Calculations on an In atom (neighbours O at 2.09, 2.10, 2.11, 2.24 and 2.42 Å; nearest metal Ga at 3.05 Å; 3.4 Å from the defect) at interstitial H (charge +1; as a hydroxyl; nearest metals Zn at 2.4 Å, Zn at 2.4 Å, Zn at 2.7 Å, In at 2.8 Å and Ga at 2.9 Å) in amorphous InGaZnO4 of low density (5.24 g/cm³) with HSE06 on r2SCAN geometries (remark: such values missed their lab check, which had only other elements; a learned potential made the glass; includes a lasting rearrangement of the glass) yield a quadrupole coupling C_Q of ¹¹⁵In of 378 MHz and a field-gradient asymmetry η of 0.34.
Calculations on an In atom (bonded to 5 O; 3.19 Å from the defect) at an O vacancy (charge +2; the missing O was bonded to 2 In, 1 Ga and 1 Zn; nearest metals Ga at 2.1 Å, Zn at 2.4 Å, In at 2.4 Å, In at 2.7 Å and Ga at 3.0 Å) in amorphous indium gallium zinc oxide with an atomic ratio of In:Ga:Zn = 2:1:2 with HSE06 on r2SCAN geometries (remark: such values missed their lab check, which had only other elements; a learned potential made the glass; includes a lasting rearrangement of the glass; the sign means little, as η is near 1) yield a quadrupole coupling C_Q of ¹¹⁵In of 188 MHz.
With HSE06 on r2SCAN geometries, we obtain for an In atom (bonded to 5 O; 3.00 Å from the defect) at interstitial H (charge -1; as a hydroxyl; nearest metals Zn at 2.4 Å, Zn at 2.7 Å, In at 2.7 Å, In at 2.9 Å and In at 2.9 Å) in amorphous indium gallium zinc oxide with an atomic ratio of In:Ga:Zn = 3:1:1 (remark: such values missed their lab check, which had only other elements; a learned potential made the glass; metals trap two of the electrons, and in HSE06 such forms are almost never as stable as charge +1; includes a lasting rearrangement of the glass) a quadrupole coupling C_Q of ¹¹⁵In of 316 MHz.
Calculations on an In atom (bonded to 5 O; to 6 O without the defect; 2.49 Å from the defect) at an O vacancy with one H 2.5 Å away (charge -1; as H on metal; the missing O was bonded to 2 In and 2 Zn; the metals nearest to the vacant site are In at 1.6 Å, In at 1.9 Å, In at 2.5 Å, Zn at 2.5 Å and Zn at 2.8 Å) in amorphous indium gallium zinc oxide with an atomic ratio of In:Ga:Zn = 5:1:6 with r2SCAN meta-GGA (remark: such values missed their lab check, which had only other elements; a learned potential made the glass; it may ionize in a larger cell; metals trap two of the electrons, and in HSE06 such forms are almost never as stable as charge +1; includes a lasting rearrangement of the glass; the sign means little, as η is near 1) yield a quadrupole coupling C_Q of ¹¹⁵In of 134 MHz and a field-gradient asymmetry η of 0.94.
With LAK on r2SCAN geometries, we obtain for an In atom (bonded to 5 O; 3.88 Å from the defect) at an O vacancy holding one H (charge -1; as H on metal; the missing O was bonded to 2 In and 2 Ga; nearest metals Ga at 1.6 Å, In at 2.1 Å, Ga at 2.2 Å, In at 2.8 Å and Zn at 3.4 Å) in amorphous indium gallium zinc oxide with an atomic ratio of In:Ga:Zn = 3:2:1 (remark: such values missed their lab check, which had only other elements; a learned potential made the glass; it may ionize in a larger cell; metals trap two of the electrons, and in HSE06 such forms are almost never as stable as charge +1) a quadrupole coupling C_Q of ¹¹⁵In of 157 MHz.
Calculations on an In atom (bonded to 6 O; 3.94 Å from the defect) at two interstitial H from a split H2 (charge 0; as one H on metal and a hydroxyl; the metals nearest to either H are In at 1.8 Å, Ga at 2.6 Å, In at 2.7 Å, In at 2.7 Å and In at 2.8 Å) in amorphous In-Ga oxide (In:Ga = 2:1) with r2SCAN meta-GGA (remark: such values missed their lab check, which had only other elements; a learned potential made the glass) yield a quadrupole coupling C_Q of ¹¹⁵In of 239 MHz and a field-gradient asymmetry η of 0.85.
Calculations on an In atom (bonded to 6 O; 3.22 Å from the defect) at an O vacancy (charge +2; the missing O was bonded to 2 In and 1 Ga; nearest metals Ga at 2.0 Å, In at 2.5 Å, In at 3.0 Å, In at 3.2 Å and Ga at 3.4 Å) in amorphous In-Ga-O with In:Ga = 3:1 with LAK on r2SCAN geometries (remark: such values missed their lab check, which had only other elements; a learned potential made the glass; includes a lasting rearrangement of the glass) yield a quadrupole coupling C_Q of ¹¹⁵In of -168 MHz.
With LAK on r2SCAN geometries, we obtain for an In atom (bonded to 5 O; 3.09 Å from the defect) at interstitial H (charge -1; as H on metal; nearest metals In at 1.7 Å, In at 3.1 Å, In at 3.1 Å, In at 3.2 Å and In at 3.5 Å) in amorphous In2O3 (remark: such values missed their lab check, which had only other elements; a learned potential made the glass; usually not the lowest form at this charge; includes a lasting rearrangement of the glass) a quadrupole coupling C_Q of ¹¹⁵In of -126 MHz.
With HSE06 on r2SCAN geometries, we obtain for an In atom (bonded to 6 O at 2.15 to 2.22 Å) in amorphous In-Zn-O with In:Zn = 2:1 (melt-quench model no. 4, without defects) (remark: such values missed their lab check, which had only other elements; a learned potential made the glass) a quadrupole coupling C_Q of ¹¹⁵In of -118 MHz.
Calculations on an In atom (bonded to 6 O; 3.64 Å from the defect) at an O vacancy with one H 3.4 Å away (charge -1; as H on metal; the missing O was bonded to 3 In and 1 Zn; the metals nearest to the vacant site are In at 1.7 Å, Zn at 2.0 Å, Zn at 2.2 Å, Zn at 2.7 Å and Zn at 3.0 Å) in amorphous In-Zn-O with In:Zn = 1:3 with HSE06 on r2SCAN geometries (remark: such values missed their lab check, which had only other elements; a learned potential made the glass; it may ionize in a larger cell; metals trap two of the electrons, and in HSE06 such forms are almost never as stable as charge +1) yield a quadrupole coupling C_Q of ¹¹⁵In of 320 MHz.
Calculations on an In atom (bonded to 4 O at 1.98 to 2.14 Å) in amorphous In-Zn oxide (In:Zn = 1:5) (defect-free, quenched sample 5) with r2SCAN meta-GGA (remark: such values missed their lab check, which had only other elements; a learned potential made the glass; the sign means little, as η is near 1) yield a quadrupole coupling C_Q of ¹¹⁵In of -291 MHz and a field-gradient asymmetry η of 0.91.
Calculations on an In atom (bonded to 5 O; 3.83 Å from the defect) at interstitial H (charge -1; as a hydroxyl; nearest metals Ga at 2.4 Å, Ga at 2.5 Å, In at 2.5 Å, Ga at 3.3 Å and Ga at 3.5 Å) in amorphous indium gallium zinc oxide with an atomic ratio of In:Ga:Zn = 1:4:1 with LAK on r2SCAN geometries (remark: such values missed their lab check, which had only other elements; a learned potential made the glass; the structure isn't a minimum in HSE06; metals trap two of the electrons, and in HSE06 such forms are almost never as stable as charge +1; includes a lasting rearrangement of the glass) yield a quadrupole coupling C_Q of ¹¹⁵In of 173 MHz.
With LAK on r2SCAN geometries, we obtain for an In atom (bonded to 6 O; to 5 O without the defect; 3.21 Å from the defect) at an O vacancy (charge +2; the missing O was bonded to 2 In and 1 Zn; nearest metals Zn at 2.3 Å, In at 2.5 Å, In at 2.9 Å, Zn at 3.2 Å and In at 3.2 Å) in amorphous In-Zn oxide (In:Zn = 5:1) (remark: such values missed their lab check, which had only other elements; a learned potential made the glass) a quadrupole coupling C_Q of ¹¹⁵In of 286 MHz.
Calculations on an In atom (bonded to 6 O; 3.87 Å from the defect) at an O vacancy holding one H (charge -1; as H on metal; the missing O was bonded to 1 In and 2 Zn; nearest metals Zn at 1.8 Å, In at 1.9 Å, Zn at 1.9 Å, In at 3.1 Å and Ga at 3.5 Å) in amorphous indium gallium zinc oxide with an atomic ratio of In:Ga:Zn = 3:1:2 with LAK on r2SCAN geometries (remark: such values missed their lab check, which had only other elements; a learned potential made the glass; it may ionize in a larger cell; metals trap two of the electrons, and in HSE06 such forms are almost never as stable as charge +1) yield a quadrupole coupling C_Q of ¹¹⁵In of -108 MHz.
With LAK on r2SCAN geometries, we obtain for an In atom (bonded to 6 O; 3.81 Å from the defect) at interstitial H (charge -1; as H on metal; nearest metals Zn at 1.8 Å, In at 1.9 Å, In at 2.9 Å, In at 3.3 Å and In at 3.4 Å) in amorphous indium gallium zinc oxide with an atomic ratio of In:Ga:Zn = 10:1:1 (remark: such values missed their lab check, which had only other elements; a learned potential made the glass; the structure isn't a minimum in HSE06; usually not the lowest form at this charge) a quadrupole coupling C_Q of ¹¹⁵In of 227 MHz.
Calculations on an In atom (bonded to 6 O; to 5 O without the defect; 2.98 Å from the defect) at interstitial H (charge +1; as a hydroxyl; nearest metals Ga at 2.4 Å, Zn at 2.6 Å, In at 3.0 Å, Ga at 3.1 Å and Zn at 3.3 Å) in amorphous indium gallium zinc oxide with an atomic ratio of In:Ga:Zn = 1:3:2 with LAK on r2SCAN geometries (remark: such values missed their lab check, which had only other elements; a learned potential made the glass) yield a quadrupole coupling C_Q of ¹¹⁵In of -315 MHz.